Compound & Space group & Method & Result \\
\hline
C13H10ClNO & P-1 & r²SCAN+rVV10 & electron mass in a direction 10° away from the perpendicular to the b–c plane 2.9 mₑ; electron effective mass along a direction 14° from [011] 11 mₑ; electron effective mass along a direction 18° from [1$\bar{1}$1] 22 mₑ \\
Sr6N3Br2F & P-3m1 & DFT (r2SCAN) & electron mass m* in the basal (ab) plane 0.41 mₑ; effective electron mass in the c direction 0.60 mₑ \\
mercury arsenide HgAs & R$\bar{3}$m & r²SCAN+rVV10 & electron mass m* in the basal (ab) plane 0.17 mₑ; effective electron mass in the c direction 0.26 mₑ \\
rubidium gadolinium beryllium selenide RbGdBeSe$_3$ & Cmcm & r²SCAN+rVV10 & effective mass of electrons along the crystallographic a axis 0.57 mₑ; b-axis electron effective mass 1.2 mₑ; effective electron mass in the c direction 1.4 mₑ \\
Eu$_2$SF$_2$ & P$\bar{3}$m1 & DFT (r2SCAN) & electron mass m* in the basal (ab) plane 0.91 mₑ; effective electron mass in the c direction 0.82 mₑ \\
rubidium lanthanum yttrium sulfide Rb$_3$LaY$_2$S$_6$ & C2/m & r²SCAN+rVV10 & b-axis electron effective mass 0.57 mₑ; electron mass 8° off the a-axis 0.58 mₑ; electron effective mass m$_e$* at 8° from the (001) normal 0.69 mₑ \\
K-Li-Tl-Bi compound KLiTlBi & R3m & r²SCAN+rVV10 & electron mass m* in the basal (ab) plane 0.25 mₑ; effective electron mass in the c direction 0.32 mₑ \\
potassium platinum rhodium oxide K$_2$PtRh$_2$O$_6$ & C2/m & DFT (r2SCAN) & electron mass 4° off the a-axis 1.2 mₑ; b-axis electron effective mass 1.7 mₑ; electron effective mass m$_e$* at 4° from the (001) normal 3.3 mₑ \\
rubidium tin sulfide RbSnS$_3$ & P$\bar{1}$ & r²SCAN+rVV10 & electron effective mass along a direction 18° from [001] 0.37 mₑ; electron mass 9° off the a-axis 1.3 mₑ; effective mass of electrons (6° from the normal to the a–c plane) 1.9 mₑ \\
Cm$_6$TeO$_{12}$ & R$\bar{3}$ & DFT (r2SCAN) & electron mass m* in the basal (ab) plane 0.59 mₑ; effective electron mass in the c direction 0.62 mₑ \\
Mg$_5$Te$_4$Se & P3m1 & r²SCAN+rVV10 & electron mass m* in the basal (ab) plane 0.26 mₑ; effective electron mass in the c direction 4.2 mₑ \\
KMnAsCl$_6$ & P312 & r²SCAN+U+rVV10 & electron mass m* in the basal (ab) plane 1.9 mₑ; effective electron mass in the c direction 1.3 mₑ \\
praseodymium neodymium promethium nitride Pr$_2$NdPmN$_4$ & P2/m & DFT (r2SCAN) & electron effective mass along a direction 2° from [10$\bar{1}$] 0.12 mₑ; electron mass transverse to that direction 0.11 mₑ \\
barium bismuth vanadium oxide Ba$_2$BiV$_3$O$_{11}$ & P2$_1$/c & DFT (r2SCAN) & electron mass 3° off the a-axis 4.9 mₑ; b-axis electron effective mass 5.0 mₑ; electron effective mass m$_e$* at 3° from the (001) normal 25 mₑ \\
SrPtH3 & C2/c & DFT (r2SCAN) & b-axis electron effective mass 0.33 mₑ; electron effective mass m$_e$* at 7° from the (001) normal 0.40 mₑ; electron mass 7° off the a-axis 0.74 mₑ \\
sodium indium chromium sulfide Na$_3$InCr$_2$S$_6$ & C2/m & DFT (r2SCAN) & effective mass of electrons in the [101] direction 1.3 mₑ; b-axis electron effective mass 2.5 mₑ; electron effective mass along a direction 4° from [10$\bar{1}$] 2.9 mₑ \\
KBSe$_4$ & C2/c & r²SCAN+rVV10 & electron mass 19° off the a-axis 0.26 mₑ; electron effective mass m$_e$* at 19° from the (001) normal 2.4 mₑ; b-axis electron effective mass 7.5 mₑ \\
KPuVO5 & C2/c & DFT (r2SCAN) & effective electron mass in the c direction 1.7 mₑ; b-axis electron effective mass 12 mₑ; electron effective mass perpendicular to the bc plane 15 mₑ \\
magnesium nickel manganese oxide Mg$_3$Ni$_3$MnO$_8$ & R$\bar{3}$m & r²SCAN+U & electron mass m* in the basal (ab) plane 1.1 mₑ; effective electron mass in the c direction 1.2 mₑ \\
LaBi$_2$O$_4$F & P4/mmm & DFT (r2SCAN) & electron mass m* in the basal (ab) plane 0.27 mₑ; effective electron mass in the c direction 0.48 mₑ \\
KGeH$_3$ & P2$_1$/m & DFT (r2SCAN) & electron effective mass perpendicular to the bc plane 0.38 mₑ; b-axis electron effective mass 0.68 mₑ; effective electron mass in the c direction 1.4 mₑ \\
cesium cobalt neptunium sulfide CsCoNpS$_3$ & Cmcm & r²SCAN+rVV10 & effective electron mass in the c direction 0.66 mₑ; effective mass of electrons along the crystallographic a axis 4.6 mₑ \\
silver iridium fluoride Ag$_3$IrF$_6$ & P2$_1$/c & DFT (r2SCAN) & b-axis electron effective mass 0.48 mₑ; electron effective mass perpendicular to the bc plane 0.52 mₑ; effective electron mass in the c direction 0.56 mₑ \\
Cs2CeAg2Te4 & C2/m & r²SCAN+rVV10 & b-axis electron effective mass 9.5 mₑ \\